| compound | symmetry | method | wavelength (dip in reflectance) [nm] | reflectance (dip in reflectance) [%] |
|---|---|---|---|---|
| hexagonal Ag6InSb | P-6m2 | DFT-r2SCAN | 500 | 62 |
| cubic Eu2Ru2O7 | Fd-3m | DFT-r2SCAN | 500 | 21 |
| tetragonal CaNi4Zn8 | I4/mmm | DFT-r2SCAN | 560 | 53 |
| TiNiPtIn | F-43m | DFT-r2SCAN | 570 | 46 |
| orthorhombic La3PtN | Pnma | DFT-r2SCAN | 430 | 25 |
| Ba9Sn3N2 | P-3m1 | DFT-r2SCAN | 400 | 33 |
| cubic ScZrFe2 | Fm-3m | DFT-r2SCAN | 420 | 46 |
| cubic Ca5Pd6Sn6 | Im-3m | DFT-r2SCAN | 440 | 38 |
| orthorhombic Y2Zn3Al | Fmmm | DFT-r2SCAN | 440 | 30 |
| orthorhombic NbRuPdPt | Pmmm | DFT-r2SCAN | 480 | 61 |
| orthorhombic Zn5In | Cmmm | DFT-r2SCAN | 520 | 78 |
| cubic Sc4Pd7Ge6 | Im-3m | DFT-r2SCAN | 460 | 42 |